Relaxed structures from a DFT study of interstitial H near the interface of SiO2 on Si(111)

They can include metastable forms and reference structures, such as a clean host or a free molecule. Learned potentials proposed many of the starting structures, and made any amorphous part.

A periodic cell (H7O85Si182, charge -1), relaxed in r2SCAN:
274
Lattice="11.5491 0 0 0 13.3358 0 -0.2515 0.7446 30.4363" pbc="T T T"
Si 9.559 3.627 0.563
Si 7.648 0.187 0.675
Si 11.444 0.271 0.696
Si 1.958 3.436 0.737
Si 0.038 6.907 0.716
Si 3.766 6.933 0.727
Si 9.582 10.248 0.672
Si 1.861 10.271 0.718
Si 5.602 10.338 0.686
Si 3.79 0.374 0.796
Si 5.685 3.595 0.807
Si 7.62 6.861 0.835
Si 7.661 2.46 1.385
Si 11.465 2.498 1.444
Si 7.587 9.169 1.354
Si 1.857 12.513 1.442
Si 1.904 5.713 1.461
Si 9.617 5.814 1.469
Si 3.759 9.149 1.523
Si 11.497 9.136 1.485
Si 5.693 12.522 1.508
Si 9.565 12.453 1.503
Si 5.67 5.813 1.572
Si 3.832 2.496 1.745
Si 7.668 2.471 3.779
Si 11.491 2.488 3.819
Si 1.893 5.771 3.831
Si 9.605 5.806 3.827
Si 11.497 9.139 3.838
Si 7.632 9.158 3.756
Si 1.867 12.493 3.815
Si 9.576 12.47 3.85
Si 5.705 5.817 3.903
Si 3.794 9.149 3.866
Si 5.718 12.5 3.859
Si 3.814 2.486 4.035
Si 9.575 1.365 4.613
Si 7.663 4.697 4.594
Si 11.509 4.695 4.636
Si 1.87 8.008 4.61
Si 9.553 8.041 4.595
Si 5.731 8.052 4.631
Si 3.788 11.383 4.626
Si 7.642 11.362 4.611
Si 11.504 11.365 4.625
Si 1.848 1.36 4.658
Si 5.767 1.369 4.674
Si 3.797 4.719 4.721
Si 1.865 1.358 7.014
Si 5.762 1.367 7.019
Si 9.585 1.367 6.974
Si -0.033 4.702 6.985
Si 3.811 4.713 7.05
Si 7.672 4.706 6.956
Si 1.887 8.021 6.967
Si 5.743 8.046 6.987
Si 9.574 8.038 6.969
Si -0.04 11.365 6.98
Si 3.81 11.38 6.982
Si 7.662 11.364 6.971
Si 1.888 10.248 7.741
Si -0.06 0.243 7.792
Si 7.675 0.244 7.782
Si 3.813 0.264 7.785
Si 1.877 3.587 7.786
Si 5.758 3.6 7.773
Si 9.586 3.592 7.75
Si -0.043 6.926 7.762
Si 3.815 6.939 7.788
Si 7.657 6.923 7.777
Si 5.736 10.265 7.768
Si 9.582 10.258 7.771
Si 7.676 0.249 10.135
Si 1.89 3.593 10.131
Si 5.775 3.604 10.12
Si 9.598 3.599 10.098
Si -0.02 6.928 10.122
Si 3.825 6.928 10.138
Si 7.665 6.926 10.147
Si 1.905 10.245 10.087
Si 5.751 10.258 10.121
Si 9.597 10.261 10.136
Si 3.823 0.264 10.15
Si -0.054 13.578 10.151
Si -0.046 2.48 10.895
Si 3.84 2.516 10.886
Si 7.693 2.478 10.904
Si 1.903 5.81 10.926
Si 5.736 5.81 10.947
Si 9.602 5.816 10.899
Si 3.825 9.149 10.903
Si -0.014 9.154 10.897
Si 7.671 9.156 10.929
Si 1.887 12.455 10.885
Si 5.752 12.471 10.922
Si 9.569 12.473 10.968
Si -0.035 2.487 13.239
Si 3.858 2.551 13.23
Si 9.625 5.825 13.249
Si 3.821 9.131 13.248
Si 0.023 9.153 13.245
Si 1.888 12.439 13.231
Si 7.717 2.487 13.257
Si 1.922 5.825 13.288
Si 5.738 5.798 13.317
Si 7.68 9.15 13.294
Si 5.755 12.465 13.281
Si 9.551 12.479 13.342
Si 1.936 1.366 13.838
Si 5.762 1.387 13.959
Si -0.008 4.703 14.043
Si 7.705 4.709 14.033
Si 5.742 8.033 14.047
Si 9.648 8.06 14.006
Si 3.822 11.344 14.032
Si 9.619 1.382 14.119
Si 1.924 8.032 14.102
Si -0.066 11.366 14.058
Si 3.808 4.727 14.206
Si 7.634 11.339 14.19
Si 1.982 1.337 16.121
Si 5.782 1.344 16.275
Si 9.767 8.024 16.338
Si 0.017 4.726 16.396
Si 7.712 4.719 16.376
Si 2.208 7.901 16.434
Si 5.846 8.022 16.383
Si -0.083 11.336 16.42
Si 3.773 11.319 16.38
Si 9.661 1.401 16.509
Si 3.83 4.662 16.647
Si 7.593 11.292 16.616
Si 1.833 10.14 17.035
Si 0.127 13.595 17.041
Si 3.855 13.568 17.013
Si 1.842 3.441 17.136
Si 0.158 6.964 17.134
Si 7.832 6.986 17.057
Si 7.663 13.604 17.114
Si 5.829 3.507 17.169
Si 9.636 3.682 17.248
Si 5.577 10.148 17.333
Si 9.569 10.168 17.283
Si 4.424 6.735 17.725
H 7.937 7.124 18.529
H 3.835 13.655 18.494
O 0.577 13.762 18.633
O 7.393 0.521 18.728
O 1.524 2.992 18.715
O 5.667 6.017 18.663
O 1.696 10.211 18.671
O 6.042 3.46 18.828
O 9.678 3.896 18.9
O 9.567 9.948 18.946
O 3.878 7.619 19.042
O 5.216 9.908 18.957
Si 1.178 1.636 19.525
Si 0.122 6.839 19.489
Si 6.161 4.862 19.654
Si 4.438 8.846 19.946
H 1.101 5.827 19.954
O 10.169 6.312 19.979
O 7.902 11.657 20.024
Si 9.315 4.921 20.114
O 7.702 5.132 20.114
O 0.576 8.291 20.142
Si 1.571 9.587 20.139
Si 7.985 13.266 20.086
O 2.508 1.118 20.283
Si 8.853 10.383 20.332
O 9.512 13.741 20.266
O 0.059 1.926 20.653
O 3.089 9.374 20.678
O 5.131 4.783 20.913
O 7.937 9.233 21.001
O 0.971 10.743 21.087
O 5.462 8.519 21.187
O 7.172 13.823 21.336
Si 10.567 0.916 21.368
O 4.746 1.46 21.542
O 9.723 4.264 21.537
O 9.93 10.784 21.457
Si 3.149 1.528 21.694
Si 6.697 9.14 22.038
Si 11.343 11.339 21.981
O 11.321 12.955 21.962
O 2.698 3.031 22.12
Si 6.019 0.901 22.343
Si 5.076 5.289 22.436
O 9.885 1.819 22.535
O 1.397 7.041 22.605
O 6.546 5.923 22.676
O 6.34 10.592 22.671
Si 10.273 3.387 22.766
O 3.884 6.341 22.791
O 2.628 13.846 22.854
O 0.307 3.48 22.961
H 0.67 7.549 22.97
O 5.562 12.986 23.229
O 6.614 2.013 23.344
Si 1.83 3.445 23.432
O 7.117 8.29 23.369
O 4.965 4.051 23.471
O 0.009 10.835 23.493
Si 2.48 6.392 23.614
Si 6.026 11.602 23.882
O 2.177 4.874 24.036
Si 6.986 6.795 23.953
O 9.693 3.943 24.161
Si 5.999 3.141 24.301
Si 2.193 0.775 24.396
O 2.163 2.377 24.611
O 8.382 6.242 24.589
O 0.687 13.612 24.651
O 4.79 11.139 24.81
O 7.236 3.947 24.925
Si 0.697 10.609 24.922
O 2.27 10.947 24.948
O 7.307 11.826 24.864
H 9.792 13.119 24.861
O 5.777 6.603 25.037
O 2.396 7.168 25.046
Si 8.642 4.706 25.088
O 0.591 9.043 25.266
O 3.236 13.335 25.365
O 5.152 2.545 25.54
Si 3.507 11.749 25.583
Si 11.046 13.071 25.607
O -0.059 11.55 25.999
Si 1.467 7.968 26.094
Si 7.505 12.048 26.457
O 9.133 4.671 26.631
Si 5.701 6.247 26.617
O 7.461 13.618 26.842
O 0.328 7.163 26.946
O 8.908 11.372 26.913
O 10.904 13.962 26.94
Si 5.096 3.179 27.028
O 5.705 4.679 26.994
O 7.035 6.952 27.158
O 2.451 8.629 27.201
O 3.731 11.513 27.175
O 4.356 6.83 27.263
O 6.337 11.319 27.27
O 3.603 3.248 27.6
O 8.507 2.432 27.826
O 10.959 3.144 27.818
O 10.6 9.402 27.761
O 1.546 1.698 27.931
Si 9.453 3.725 27.905
Si 7.329 1.374 28.029
Si -0.057 1.629 28.044
O 5.945 2.196 27.983
Si 3.758 8.117 28.01
O 4.879 9.272 27.991
Si 4.985 10.882 27.993
O 9.462 7.071 28.094
Si 10.893 7.819 28.061
Si 9.271 10.291 28.061
O 8.032 9.242 28.154
Si 7.953 7.63 28.264
Si 2.66 2.57 28.707
O 9.257 4.46 29.339
O 11.053 1.052 29.489
O 0.014 7.657 29.515
O 3.397 7.714 29.52
O 9.431 11.078 29.46
O 5.039 11.373 29.522
O 7.432 14.007 29.476
O 3.499 1.524 29.625
O 1.962 3.758 29.581
O 7.266 7.264 29.663
H 1.631 10.974 29.661
H 5.264 4.372 29.763

A periodic cell (H7O85Si182, charge -1), relaxed in r2SCAN:
274
Lattice="11.5491 0 0 0 13.3358 0 -0.2515 0.7446 30.4363" pbc="T T T"
Si 9.556 3.628 0.544
Si 7.671 0.187 0.681
Si 11.453 0.281 0.705
Si 1.955 3.441 0.731
Si 0.037 6.916 0.71
Si 3.758 6.937 0.724
Si 1.857 10.282 0.715
Si 5.601 10.335 0.671
Si 9.582 10.252 0.662
Si 3.791 0.378 0.803
Si 5.682 3.608 0.801
Si 7.617 6.868 0.826
Si 7.586 9.176 1.347
Si 7.658 2.468 1.372
Si 11.461 2.509 1.44
Si 1.898 5.718 1.459
Si 9.615 5.818 1.452
Si 11.496 9.144 1.482
Si 3.755 9.156 1.514
Si 1.86 12.519 1.452
Si 5.7 12.525 1.488
Si 9.579 12.454 1.511
Si 5.667 5.824 1.568
Si 3.83 2.507 1.738
Si 7.627 9.175 3.749
Si 7.662 2.489 3.766
Si 11.484 2.508 3.814
Si 1.885 5.788 3.828
Si 9.598 5.822 3.813
Si 11.491 9.157 3.834
Si 1.862 12.51 3.818
Si 5.716 12.515 3.841
Si 5.698 5.837 3.898
Si 3.787 9.166 3.858
Si 9.576 12.485 3.852
Si 3.808 2.506 4.028
Si 9.567 1.385 4.604
Si 7.656 4.715 4.583
Si 11.5 4.715 4.631
Si 1.863 8.027 4.605
Si 5.724 8.073 4.625
Si 9.547 8.056 4.585
Si 3.787 11.403 4.616
Si 7.637 11.379 4.601
Si 11.501 11.381 4.623
Si 1.841 1.382 4.651
Si 5.761 1.387 4.659
Si 3.791 4.739 4.716
Si 7.661 4.732 6.946
Si 1.854 1.387 7.005
Si 5.751 1.394 7.004
Si 9.571 1.395 6.964
Si -0.045 4.729 6.979
Si 3.801 4.74 7.043
Si 1.877 8.047 6.962
Si 5.732 8.074 6.981
Si 9.564 8.062 6.96
Si -0.048 11.392 6.973
Si 3.803 11.41 6.97
Si 7.65 11.39 6.96
Si 9.573 3.62 7.744
Si 1.881 10.279 7.727
Si 3.803 0.295 7.773
Si 7.66 0.271 7.769
Si 11.476 0.274 7.779
Si 1.865 3.617 7.778
Si 5.747 3.627 7.762
Si 7.645 6.949 7.769
Si -0.054 6.953 7.758
Si 3.805 6.967 7.783
Si 5.724 10.296 7.759
Si 9.571 10.285 7.756
Si -0.072 0.282 10.135
Si 3.808 0.305 10.139
Si 7.656 0.289 10.12
Si 1.874 3.628 10.123
Si 5.761 3.64 10.11
Si 9.579 3.637 10.091
Si -0.037 6.961 10.12
Si 3.816 6.963 10.134
Si 7.649 6.96 10.137
Si 1.89 10.285 10.07
Si 5.734 10.3 10.111
Si 9.579 10.298 10.118
Si -0.066 2.518 10.885
Si 7.676 2.514 10.897
Si 3.825 2.557 10.879
Si 1.892 5.846 10.917
Si 5.725 5.843 10.946
Si 9.583 5.852 10.899
Si -0.03 9.194 10.874
Si 3.807 9.19 10.887
Si 7.654 9.195 10.907
Si 1.869 12.498 10.865
Si 5.733 12.515 10.915
Si 9.549 12.512 10.946
Si -0.059 2.532 13.229
Si 7.694 2.542 13.25
Si 3.843 2.596 13.225
Si 9.589 5.87 13.25
Si -0.024 9.202 13.22
Si 3.827 9.184 13.231
Si 1.862 12.496 13.209
Si 1.911 5.845 13.283
Si 5.736 5.844 13.318
Si 7.667 9.195 13.263
Si 5.732 12.519 13.276
Si 9.523 12.53 13.315
Si 1.915 1.421 13.829
Si 5.746 1.441 13.965
Si -0.036 4.749 14.027
Si 1.901 8.082 14.006
Si 5.742 8.083 14.038
Si 9.614 8.103 14.01
Si -0.091 11.419 14.021
Si 3.789 11.4 14.01
Si 9.59 1.428 14.106
Si 7.685 4.75 14.075
Si 3.808 4.769 14.215
Si 7.614 11.383 14.161
Si 1.952 1.408 16.114
Si 5.743 1.476 16.288
Si 9.554 8.039 16.339
Si -0.015 4.764 16.377
Si 7.706 4.894 16.422
Si 5.883 8.023 16.37
Si 1.912 8.084 16.353
Si 3.76 11.399 16.357
Si 11.387 11.421 16.374
Si 9.612 1.468 16.497
Si 7.559 11.362 16.58
Si 3.808 4.771 16.686
Si 1.771 10.322 17.038
Si 0.081 13.671 17.017
Si 3.833 13.651 17.004
Si -0.031 7.001 17.123
Si 7.608 13.674 17.105
Si 1.817 3.507 17.157
Si 5.853 3.657 17.205
Si 9.603 3.742 17.242
Si 3.89 7.133 17.245
Si 9.519 10.205 17.249
Si 5.558 10.178 17.255
Si 7.749 7.03 17.423
H 3.8 13.711 18.486
O 0.555 0.455 18.607
O 7.35 0.516 18.731
O 1.488 3.021 18.727
O 1.603 10.314 18.669
O 6.1 3.5 18.846
O 9.776 3.887 18.895
O 3.978 7.566 18.902
O 5.162 9.951 18.88
O 9.565 10.005 18.912
O 6.002 6.111 19.375
H 5.089 6.437 19.381
Si 1.142 1.653 19.523
Si 0.062 6.87 19.468
Si 4.431 8.856 19.843
H 1.104 5.892 19.87
Si 6.324 4.655 19.963
O 10.156 6.296 20.02
O 7.851 11.631 20.031
O 0.507 8.331 20.101
Si 1.514 9.614 20.108
Si 7.952 13.239 20.076
Si 9.472 4.815 20.196
O 9.495 13.678 20.226
O 2.469 1.135 20.287
Si 8.834 10.372 20.306
O 7.87 4.733 20.448
O 3.045 9.303 20.544
O 0.015 1.895 20.653
O 7.932 9.195 20.949
O 5.202 4.364 21.12
O 5.42 8.545 21.109
O 0.981 10.732 21.135
Si 10.516 0.879 21.348
O 7.168 13.811 21.338
O 9.919 10.754 21.436
O 4.723 1.394 21.521
O 10.162 4.236 21.541
Si 3.132 1.506 21.697
Si 6.684 9.096 21.974
Si 11.314 11.32 21.994
O 11.276 12.936 21.981
O 2.709 3.013 22.16
Si 5.991 0.846 22.336
O 9.764 1.785 22.473
Si 5.029 5.087 22.552
O 1.409 7.049 22.562
O 6.466 5.808 22.714
O 6.383 10.539 22.655
Si 10.355 3.271 22.808
O 3.815 6.151 22.77
H 0.669 7.546 22.917
O 2.621 13.82 22.859
O 0.333 3.015 23.206
O 5.539 12.908 23.194
O 7.074 8.199 23.28
O 6.556 1.949 23.361
Si 1.863 3.327 23.518
O -0.033 10.816 23.509
Si 2.416 6.314 23.592
O 4.904 3.978 23.72
Si 6.943 6.736 23.934
Si 6.041 11.543 23.862
O 1.974 4.831 24.016
O 9.723 3.956 24.117
Si 2.289 0.73 24.432
Si 6.018 3.032 24.405
O 8.345 6.197 24.565
O 2.391 2.327 24.686
O 0.776 13.62 24.729
O 4.818 11.027 24.783
H 9.871 13.117 24.844
O 7.29 3.849 24.931
Si 0.703 10.578 24.914
O 2.28 10.905 24.893
O 7.304 11.826 24.854
O 5.755 6.592 25.048
O 2.375 7.095 25.024
Si 8.659 4.673 25.066
O 0.606 9.01 25.252
O 3.339 13.245 25.345
Si 3.54 11.651 25.553
Si 11.103 13.058 25.627
O 5.276 2.391 25.682
O -0.017 11.528 26.008
Si 1.474 7.925 26.077
Si 7.497 12.039 26.45
O 9.167 4.664 26.605
Si 5.714 6.211 26.625
O 0.331 7.148 26.948
O 8.908 11.373 26.903
O 7.424 13.603 26.86
O 5.751 4.638 26.983
O 10.916 13.931 26.965
Si 5.151 3.138 27.111
O 3.731 11.406 27.147
O 7.047 6.929 27.152
O 2.486 8.581 27.162
O 6.336 11.278 27.245
O 4.367 6.762 27.297
O 3.641 3.244 27.631
O 10.6 9.396 27.74
O 8.525 2.415 27.772
O 10.972 3.134 27.807
O 1.561 1.704 27.91
Si 9.465 3.712 27.881
Si -0.04 1.623 28.045
Si 3.77 8.071 28.008
O 4.909 9.21 27.996
Si 9.273 10.287 28.047
Si 4.997 10.822 27.98
Si 7.359 1.359 28.054
O 5.986 2.208 28.131
O 9.467 7.065 28.101
Si 10.897 7.817 28.056
O 8.035 9.234 28.132
Si 7.955 7.623 28.256
Si 2.664 2.57 28.711
O 9.251 4.438 29.317
O 9.433 11.068 29.449
O 11.081 1.062 29.497
O 0.02 7.673 29.511
O 3.372 7.706 29.517
O 5.042 11.341 29.5
O 7.529 13.982 29.488
O 3.483 1.514 29.631
O 1.956 3.759 29.575
O 7.259 7.27 29.653
H 1.624 10.995 29.658
H 5.253 4.403 29.759

A periodic cell (H7O85Si182, charge +1), relaxed in HSE06:
274
Lattice="11.5491 0 0 0 13.3358 0 -0.2515 0.7446 30.4363" pbc="T T T"
Si 9.539 3.616 0.567
Si 7.615 0.2 0.671
Si 11.44 0.279 0.706
Si 0.019 6.901 0.74
Si 3.748 6.927 0.742
Si 1.844 10.275 0.737
Si 5.594 10.332 0.694
Si 9.578 10.256 0.684
Si 3.775 0.388 0.803
Si 1.95 3.449 0.759
Si 5.671 3.595 0.839
Si 7.607 6.854 0.856
Si 7.644 2.461 1.409
Si 7.579 9.168 1.359
Si 11.453 2.503 1.452
Si 1.887 5.717 1.487
Si 9.601 5.802 1.485
Si 3.744 9.148 1.525
Si 11.484 9.136 1.499
Si 1.846 12.517 1.453
Si 5.67 12.52 1.51
Si 9.543 12.467 1.488
Si 5.653 5.814 1.589
Si 3.815 2.499 1.767
Si 7.644 2.47 3.794
Si 11.468 2.491 3.826
Si 1.868 5.773 3.85
Si 9.581 5.8 3.839
Si 11.473 9.139 3.847
Si 7.612 9.158 3.758
Si 1.845 12.496 3.822
Si 9.548 12.477 3.839
Si 5.681 5.82 3.917
Si 3.771 9.149 3.869
Si 5.69 12.496 3.862
Si 3.789 2.486 4.054
Si 9.553 1.366 4.616
Si 7.638 4.696 4.6
Si 11.485 4.694 4.647
Si 1.846 8.012 4.613
Si 9.529 8.038 4.594
Si 5.708 8.056 4.633
Si 3.76 11.38 4.633
Si 7.618 11.362 4.604
Si 11.475 11.369 4.615
Si 1.821 1.361 4.664
Si 5.741 1.364 4.676
Si 3.773 4.719 4.728
Si 1.832 1.357 7.018
Si 5.729 1.36 7.018
Si 9.553 1.366 6.975
Si 7.64 4.705 6.958
Si 11.485 4.7 6.993
Si 1.854 8.024 6.967
Si 9.543 8.037 6.966
Si 5.712 8.05 6.987
Si 3.772 11.377 6.99
Si 7.631 11.361 6.965
Si 11.473 11.37 6.97
Si 3.779 4.712 7.053
Si 9.552 3.591 7.749
Si 1.841 10.247 7.744
Si 7.643 0.239 7.772
Si 11.456 0.243 7.788
Si 3.779 0.262 7.784
Si 1.847 3.586 7.786
Si 5.725 3.594 7.761
Si 3.782 6.941 7.776
Si 7.625 6.924 7.768
Si 11.474 6.929 7.756
Si 5.703 10.27 7.766
Si 9.552 10.257 7.761
Si 3.783 0.263 10.148
Si 1.854 3.589 10.129
Si 5.736 3.593 10.104
Si 9.556 3.594 10.095
Si -0.058 6.928 10.115
Si 3.785 6.93 10.12
Si 7.627 6.928 10.134
Si 1.842 10.245 10.095
Si 5.709 10.269 10.12
Si 9.559 10.266 10.126
Si 7.636 13.576 10.121
Si 11.456 13.578 10.143
Si -0.086 2.479 10.883
Si 3.804 2.513 10.883
Si 7.65 2.464 10.883
Si 1.867 5.81 10.907
Si 5.696 5.802 10.908
Si 9.564 5.818 10.878
Si -0.078 9.142 10.921
Si 3.773 9.154 10.871
Si 7.636 9.16 10.905
Si 1.844 12.458 10.88
Si 5.711 12.48 10.927
Si 9.531 12.475 10.958
Si -0.076 2.477 13.223
Si 3.821 2.539 13.227
Si 7.667 2.455 13.229
Si 9.588 5.802 13.225
Si 3.77 9.157 13.208
Si 1.841 12.443 13.224
Si 1.885 5.807 13.266
Si 5.684 5.786 13.268
Si -0.068 9.146 13.292
Si 7.634 9.18 13.266
Si 5.708 12.482 13.29
Si 9.508 12.487 13.33
Si 1.893 1.369 13.838
Si 7.656 4.688 13.939
Si 5.7 8.035 13.933
Si 5.717 1.397 14.007
Si -0.044 4.692 14.019
Si 1.879 8.026 14.034
Si 9.526 8.009 14.04
Si 3.773 11.356 14.026
Si 9.577 1.387 14.114
Si -0.113 11.377 14.06
Si 3.77 4.719 14.187
Si 7.593 11.36 14.184
Si 1.946 1.362 16.119
Si 5.642 8.096 16.249
Si 5.711 1.381 16.344
Si 7.688 4.583 16.258
Si -0.014 4.7 16.363
Si 1.912 8.052 16.383
Si 9.787 8.121 16.384
Si 3.741 11.349 16.373
Si -0.137 11.406 16.416
Si 9.61 1.408 16.503
Si 3.775 4.734 16.634
Si 7.547 11.338 16.602
Si 3.794 13.582 17.039
Si 1.775 10.278 17.102
Si 0.088 13.656 17.063
Si 1.82 3.454 17.165
Si 5.772 3.583 17.181
Si 7.134 6.618 17.192
Si 0.052 6.897 17.195
H 8.591 7.428 17.248
Si 7.612 13.647 17.173
Si 9.633 3.669 17.261
Si 3.842 7.053 17.323
Si 5.555 10.183 17.309
Si 9.524 10.254 17.321
H 3.753 13.626 18.518
O 0.556 0.467 18.64
O 1.518 3.004 18.735
O 6.687 6.356 18.736
O 1.64 10.284 18.727
O 7.413 0.529 18.789
O 6.097 3.758 18.797
O 9.728 3.903 18.891
O 4.101 7.462 18.917
O 5.232 9.852 18.905
O 9.534 9.941 18.944
Si 0.147 6.828 19.544
Si 1.196 1.641 19.558
Si 6.472 5.045 19.713
H 1.165 5.833 19.942
Si 4.519 8.735 19.876
O 10.21 6.285 20.014
O 0.581 8.294 20.127
O 7.97 11.674 20.064
Si 9.499 4.825 20.218
Si 1.599 9.569 20.166
Si 8.017 13.281 20.154
O 2.54 1.109 20.269
O 9.531 13.786 20.324
O 7.899 4.891 20.439
Si 8.887 10.382 20.369
O 3.125 9.202 20.541
O 0.11 1.905 20.713
O 5.242 5.225 20.742
O 7.967 9.238 21.028
O 5.521 8.482 21.137
O 1.094 10.669 21.215
Si 10.616 0.896 21.428
O 10.037 10.722 21.423
O 7.189 13.799 21.398
O 4.763 1.395 21.548
O 10.117 4.19 21.542
Si 3.167 1.473 21.707
O 11.365 12.906 21.948
Si 6.71 9.143 22.05
Si -0.14 11.296 22.028
O 2.715 2.97 22.136
Si 5.14 5.449 22.349
Si 6.021 0.867 22.396
O 9.965 1.788 22.616
O 1.355 6.864 22.619
O 6.314 10.599 22.624
O 6.595 6.049 22.682
O 3.901 6.409 22.78
O 2.639 13.783 22.846
Si 10.41 3.336 22.873
H 0.609 7.319 23.012
O 0.406 3.365 23.226
O 5.071 4.076 23.189
O 5.568 12.955 23.278
O 6.593 1.99 23.386
O 7.122 8.359 23.418
Si 1.966 3.376 23.523
O -0.007 10.826 23.549
Si 2.51 6.344 23.632
Si 6.031 11.554 23.895
Si 7.016 6.857 24.004
O 9.693 3.998 24.138
O 2.366 4.81 24.073
Si 5.991 3.226 24.206
Si 2.267 0.704 24.412
O 8.412 6.294 24.62
O 2.353 2.294 24.656
O 0.749 13.6 24.68
O 7.228 4.024 24.83
O 4.805 11.039 24.799
O 2.283 10.879 24.947
O 7.316 11.759 24.869
H 9.855 13.112 24.887
O 2.355 7.142 25.036
Si 0.705 10.579 24.968
Si 8.642 4.74 25.082
O 5.794 6.616 25.057
O 0.572 9.018 25.302
O 3.306 13.239 25.349
O 5.06 2.766 25.435
Si 3.534 11.655 25.584
Si 11.106 13.068 25.64
O -0.007 11.549 26.041
Si 1.451 7.936 26.114
Si 7.516 11.986 26.465
O 9.098 4.645 26.627
Si 5.72 6.269 26.644
O 8.918 11.316 26.918
O 7.478 13.551 26.854
Si 5.094 3.24 26.98
O 5.778 4.708 27.03
O 0.321 7.134 26.973
O 10.964 13.966 26.96
O 7.027 7.024 27.171
O 2.451 8.586 27.207
O 3.745 11.44 27.175
O 4.351 6.806 27.271
O 6.342 11.254 27.264
O 3.632 3.316 27.626
O 5.928 2.155 27.82
O 8.496 2.401 27.804
O 10.939 3.148 27.816
O 10.609 9.377 27.796
O 1.568 1.769 27.937
Si 9.426 3.701 27.903
Si 7.309 1.352 27.989
Si 3.747 8.081 28.033
O 4.871 9.229 28.038
Si 4.998 10.833 28.008
Si -0.029 1.656 28.057
O 9.453 7.055 28.108
Si 10.887 7.793 28.087
Si 9.292 10.276 28.097
O 8.052 9.241 28.249
Si 7.956 7.632 28.304
Si 2.682 2.628 28.721
O 9.22 4.416 29.345
O 7.352 0.723 29.472
O 11.094 1.078 29.502
O -0.007 7.627 29.545
O 3.378 7.676 29.538
O 9.459 11.092 29.477
O 5.058 11.351 29.526
O 3.5 1.569 29.643
O 1.977 3.804 29.605
O 7.269 7.233 29.691
H 1.606 10.983 29.683
H 5.259 4.36 29.796
